| Crystal | Symmetry | Theory | Remark | Result |
|---|---|---|---|---|
| Cu2Ga6AsP3Te4 | Fmm2, #42 | HSE06 | - | avg. distance from P to its 4 NNs 2.407 Å |
| In8Ga4Sb5P7 | C2 | r2SCAN | - | avg. distance from P to its 4 NNs 2.531 Å; avg. distance from Sb to its 4 NNs 2.734 Å |
| Be2Si2AsP3 | Pm | r2SCAN | - | avg. distance from P to its 4 NNs 2.239 Å; avg. distance from As to its 4 NNs 2.240 Å |
| Ag2Cu4AsPS8 | Pm, #6 | HSE06 | - | avg. distance from P to its 4 NNs 2.061 Å; avg. distance from As to its 4 NNs 2.191 Å |
| ordered AlSb0.375P0.625 | C2, #5 | HSE06 | - | avg. distance from P to its 4 NNs 2.415 Å; avg. distance from Sb to its 4 NNs 2.602 Å |
| Ag2Al6As3PTe4 | Fmm2 | HSE06 | - | avg. distance from P to its 4 NNs 2.417 Å |
| manganese ruthenium bismuth phosphide (MnRuBi3P) | Pm, #6 | r2SCAN | not the ground state | avg. distance from P to its 4 NNs 2.491 Å; avg. distance from Bi to its 4 NNs 2.889 Å |
| In3GaAsPSb2 | Amm2, #38 | r2SCAN | - | avg. distance from P to its 4 NNs 2.577 Å |
| La2Cu4GeSbP2 | I212121, #24 | r2SCAN | - | avg. distance from P to its 4 NNs 2.414 Å |
| In2Ga6AsPBi6 | Imm2, #44 | r2SCAN | - | avg. distance from P to its 4 NNs 2.536 Å |
| Ga3AlP2NAs | Pm, #6 | r2SCAN | - | avg. distance from P to its 4 NNs 2.336 Å; avg. distance from N to its 4 NNs 2.069 Å |
| NaScAsPO7 | P1, #1 | HSE06 | - | avg. distance from P to its 4 NNs 1.538 Å |